First-principles data

| Compound | Space group | Case | Functional | Remark | ΔEf [eV] |
|---|---|---|---|---|---|
| Mg3S2Se | Cc, #9 | neutral point defect V_Mg (site 2 of 3), pure-element reservoirs, 72-atom supercell | r²SCAN | - | 6.44 |
| LaAu2Ge2 | I4/mmm | neutral La vacancy, 25-atom cell, from the pure elements | PET-OMat-S (machine-learned potential) | - | 3.79 |
| In6PSb5 | Cm, #8 | neutral point defect P_Sb (site 2 of 5), pure-element reservoirs, 36-atom supercell | HSE | doubtful: it includes the strain energy of another functional's geometry | 0.19 |
| Pd2Ni2AgIn5 | P3m1 | neutral In vacancy (site 4 of 5), 30-atom cell, from the pure elements | r2SCAN+rVV10 | - | 2.25 |
| W2TaTi | F-43m, #216 | neutral point defect O_i, pure-element reservoirs, 32-atom supercell | BEEF-vdW | doubtful: it includes the strain energy of another functional's geometry | -2.32 |
| ZnBe2Te3 | Cc, #9 | neutral point defect Zn_Be (site 1 of 2), pure-element reservoirs, 36-atom supercell | r²SCAN | - | -0.10 |
| CuAg8 | P-3m1, #164 | neutral point defect Cu_Ag (site 4 of 4), silver-rich, 36 atoms/cell | optPBE-vdW | doubtful: it includes the strain energy of another functional's geometry | -0.18 |
| Hg6CdTe7 | P1, #1 | neutral point defect Hg_i, pure-element reservoirs, 28-atom supercell | GGA-PBEsol | - | 1.28 |
| ZnHgCd2S4 | P-4m2, #115 | neutral point defect Zn_Hg, pure-element reservoirs, 32-atom supercell | PET-MAD-S 1.6 (machine-learned potential) | - | -1.52 |
| RhAsP | P1 | neutral Rh-on-P antisite (site 2 of 2), 36-atom cell, from the pure elements | HSE | doubtful: it includes the strain energy of another functional's geometry | 2.29 |
| Mg3ZrCu4 | R-3m | neutral Mg vacancy (8-fold site), 32-atom cell, from the pure elements | HSE | doubtful: it includes the strain energy of another functional's geometry | 1.83 |
| ScPbIO6 | P312 | neutral I interstitial, 27-atom cell, from the pure elements | GGA-PBEsol | doubtful: two programs disagree under PBEsol | 2.86 |
| Ag3PSe4 | P-43n, #218 | neutral point defect O_i, pure-element reservoirs, 32-atom supercell | r2SCAN+D4 | - | 1.05 |
| Sn3TiS6Se2 | P-3m1, #164 | neutral point defect Ti_i, pure-element reservoirs, 36-atom supercell | optB88-vdW | doubtful: it includes the strain energy of another functional's geometry | -1.98 |
| CrW8 | I4/mmm, #139 | neutral point defect Cr_W (14-fold site), tungsten-rich, 27 atoms/cell | HSE | doubtful: it includes the strain energy of another functional's geometry | 0.13 |
| Ga4AuPd3Sr2 | P-4m2, #115 | neutral point defect Au_i, pure-element reservoirs, 30-atom supercell | r²SCAN | - | 0.79 |